In experiments on bulk NbC0.5 (alloy, orthorhombic), the band gap is 0 eV (a metal, no gap). Calculations on the (11-20) surface of β-Nb2C in P-31m (8.1 Å film) with hybrid DFT (HSE06) yield a computed band gap E_g of 0.00 eV.
With HISS, we obtain for the (010) surface plane of Al4Ni2ScCa in No. 38 (10.0 Å film) a computed band gap E_g of 0.00 eV.
Experimentally, bulk ZrS2 (P-3m1) has a band gap of 1.82 eV. With rVV10, we obtain for a sheet of ZrS2 in R-3m (1 layer) a computed band gap E_g of 1.22 eV.
With hybrid DFT (HSE06), we obtain for the (11-20) surface plane of Ga6Zr10N in No. 162 (8.1 Å film) a computed band gap E_g of 0.00 eV.
With HSEsol, we obtain for a 2D form of SnZrS2Te2 in No. 6 (3 layers) a computed band gap E_g of 0.00 eV.
With HISS, we obtain for a (001)-oriented film of Sn2CuLi2 (about 10 Å thick, with Ag for the outermost Li) a computed band gap E_g of 0.00 eV.
Calculations on the (001) surface of Ta2W in I4/mmm (14.6 Å film) with hybrid DFT (HSE06) yield a computed band gap E_g of 0.00 eV.
Calculations on the (100) surface of Zr2InAl in I4/mmm (6.5 Å film) with optB88-vdW yield a computed band gap E_g of 0.00 eV.
Calculations on Mg4AsSe2I in No. 82 with SCAN0 yield a computed band gap E_g of 3.63 eV.
Calculations on the (10-10) surface plane of Ga3PdMg2 in No. 194 (9.0 Å film) with DFT (r2SCAN) yield a computed band gap E_g of 0.00 eV.
Calculations on CuRh5 in No. 123 with hybrid DFT (HSE06) yield a computed band gap E_g of 0.00 eV.
Calculations on GaKH in No. 12 with hybrid DFT (HSE06) yield a computed band gap E_g of 0.00 eV.
Calculations on the (110) surface plane of ordered Ta2W0.5Mo0.5 in No. 123 (4.5 Å film) with N12 yield a computed band gap E_g of 0.00 eV.
Calculations on the (110) surface plane of Al2CuNi in No. 225 (10.3 Å film) with vdW-DF2 yield a computed band gap E_g of 0.00 eV.
Calculations on SrTeH2F4 in P-1 with DD-r²SCANH yield a computed band gap E_g of 3.95 eV.
With DFT (PBEsol), we obtain for the (010) surface plane of Nb3CN2 in No. 4 (15.6 Å film) a computed band gap E_g of 0.00 eV.